Simulation summary

compound	space group	case	functional	remark	compression modulus [GPa]
YAuPd4	#216	-	PET-OMat-S (machine-learned potential)	-	131
RbAlS2	#15	-	GGA-PBEsol	-	18
IrPd2	#139	at the lattice parameters of CoPd2	PET-OMat-S (machine-learned potential)	-	301
ZrPdPb	#216	at the lattice parameters of TiPdPb	HSE	-	177
GeMgSe2	#36	-	PET-OMat-S (machine-learned potential)	-	29
LuTaN2O	#99	P = 10 GPa	HSE12s+SOC	-	197
MgLi2SiTe4	#121	-	GGA-PBEsol	-	29
Na2H4InO4I	#129	-	SevenNet-l3i5+D3(BJ) (machine-learned potential)	-	33
ordered YSc0.5Al0.5N2	#12	-	PET-OMat-S+D3(BJ) (machine-learned potential)	-	184
BeZn3Se2Te2	Pmm2	-	SevenNet-l3i5 (machine-learned potential)	-	50
Mn3Ir4	#139	-	MACE-MPA-0 (machine-learned potential)	-	192
ordered AlP0.2As0.6Sb0.2	#21	C2 chemical order, 40% hetero-pairs	MACE-MPA-0 (machine-learned potential)	-	77
RuPtP	#216	-	PET-OMat-S (machine-learned potential)	-	228
Mg2PbSnSe4	#25	-	GGA-PBEsol	-	58
Ba2EuSb2	P-3m1	-	PET-OMat-S (machine-learned potential)	-	26
Rh8Cu	#139	-	r²SCAN	-	263
LiGe2P3	#9	-	PET-OMat-S (machine-learned potential)	-	52
CoCu3Al4	P4/mmm	-	MACE-MPA-0 (machine-learned potential)	-	136
Ti2Sn3S6Se4	P3m1	-	PET-OMat-S+D3(BJ) (machine-learned potential)	-	38
CaH2S2	#164	at the lattice parameters of SrH2S2	vdW-DF	-	13
ordered Zr0.5Ti0.5NiAuAl	#156	-	PET-OMat-S (machine-learned potential)	-	138
Sr2Ir	#12	-	GGA-PBEsol	-	32
Cs2NaAsF6	#225	-	vdW-DF3-opt1	-	42
Lu5Ru4In	#123	-	PET-OMat-S (machine-learned potential)	-	101
TiNi2B4	Immm	-	MACE-MPA-0 (machine-learned potential)	-	239
ThBi	#221	-	HSE	-	81
LiAu4Sn	F-43m	-	PET-OMat-S (machine-learned potential)	-	89
Sc5Co4Sn	P4/mmm	-	r²SCAN	doubtful: it relaxed to a cell whose proportions differ from the given one's by over 8%	93
La4Al3	R-3	-	r²SCAN	-	46
Cd5Hg2S6Se	#160	-	PET-OMat-S+D3(BJ) (machine-learned potential)	-	57
Be3CdS4	#215	at the lattice parameters of Be3ZnS4	GGA-PBEsol	-	114
BaSrTe2	P4/mmm	-	DFT-LDA	-	37